Calculated properties

Compound	Symmetry	Theory	Density of states within about 0.4 eV of the Fermi level [states/eV per atom]
Cd6SSeTe4	P3m1	LDA	0.355
hexagonal Ni<sub>3</sub>Sn	-	r2SCAN	0.788